| Compound | Case | Functional | Remark | Result |
|---|---|---|---|---|
| a-Si$_{3}$N$_{4}$ with coverages of 4.3 nm⁻² for F and 4.3 nm⁻² for NH | etch step (*N)3SiF + HF(g) + H2O(g) → (*N)2SiF2 + *NH + H2O(g) (HF breaking the Si-N back bond, with H2O as the proton's relay), at the Si atom initially bonded to one F (1.58 Å) and three N (1.73, 1.77, 1.80 Å), 1.77 Å bond cleaved, 1.16 nm² surface cell | r2SCAN+rVV10 | one patch of a glass that a learned potential made; one site of one small amorphous model; the surface is metastable, as it has a lower form | Si-F distance at the transition state (a bond that the reaction forms) 1.96 Å; O-H distance at the transition state (a bond that the reaction forms) 1.13 Å; N-H distance at the transition state (a bond that the reaction forms) 1.43 Å; scissile F–H bond length in the transition structure 1.23 Å; scissile O–H bond length in the transition structure 1.12 Å; scissile Si–N bond length in the transition structure 1.85 Å |
| Si(100)(2×1) with two F atoms per dimer (one on each Si) | etch step (*Si)2(*SiF)SiF + ClF(g) → (*Si)(*SiF)SiF2 + *SiCl (ClF breaking the Si-Si back bond), simulation box with 1.18 nm² in-plane area | r2SCAN+rVV10 | - | Si-F distance at the transition state (a bond that the reaction forms) 2.59 Å; Si-Cl distance at the transition state (a bond that the reaction forms) 3.98 Å; scissile F–Cl bond length in the transition structure 1.86 Å; scissile Si–Si bond length in the transition-state geometry 2.42 Å; ν$_{imag}$(TS) (lower bound) 282 1/cm |
| hydroxylated α-cristobalite SiO$_{2}$(101) (4.9 OH/nm², single silanols) | etch step (*O)3Si(OCH3) + HF(g) → (*O)3SiF + CH3OH(g) (HF replacing OCH3), simulation box with 1.63 nm² in-plane area | r2SCAN+rVV10 | - | Si-F distance at the transition state (a bond that the reaction forms) 2.17 Å; O-H distance at the transition state (a bond that the reaction forms) 1.01 Å; scissile F–H bond length in the transition structure 1.50 Å; scissile Si–O bond length in the transition structure 1.77 Å; ν$_{imag}$(TS) (lower bound) 236 1/cm |
| amorphous Si$_{2}$N$_{2}$O terminated with 1.7 NH$_{2}$, 3.4 OH and 3.4 NH groups per nm² | etch step (*NH)2(*O)SiF + HF(g) → (*NH)(*O)SiF2 + *NH2 (HF breaking the Si-N back bond), reactant geometry at the Si center: r(Si-F) = 1.59 Å, r(Si-O) = 1.64 Å, r(Si-N) = 1.69, 1.71 Å, the 1.71 Å bond dissociates, in-plane cell area 1.18 nm² | r2SCAN+rVV10 | one patch of a glass that a learned potential made; one site of one small amorphous model; the surface is metastable, as it has a lower form | Si-F distance at the transition state (a bond that the reaction forms) 2.20 Å; N-H distance at the transition state (a bond that the reaction forms) 1.12 Å; scissile F–H bond length in the transition structure 1.37 Å; scissile Si–N bond length in the transition structure 1.82 Å; ν$_{imag}$(TS) (lower bound) 383 1/cm |
| Si$_{0.5}$Ge$_{0.5}$(100)-(2×1) with its dimer atoms each bearing one H | etch step (*Ge)2(*GeH)SiF + HF(g) + H2O(g) → (*Ge)2SiF2 + *GeH2 + H2O(g) (HF breaking the Si-Ge dimer bond, with H2O as the proton's relay), Si site with initial d(Si–F) = 1.61 Å and d(Si–Ge) = 2.38, 2.39, 2.45 Å, 1.22 nm² supercell | r2SCAN+rVV10 | one random arrangement of the alloy; the saddle covers only a later part of the step | r(Si-F) at the TS, bond formed 1.67 Å; r(O-H) at the TS, bond formed 1.01 Å; r(Ge-H) at the TS, bond formed 2.14 Å; F-H separation at the saddle point (bond broken in the reaction) 1.54 Å; O-H separation at the saddle point (bond broken in the reaction) 1.04 Å; Si-Ge separation at the saddle point (bond broken in the reaction) 3.35 Å |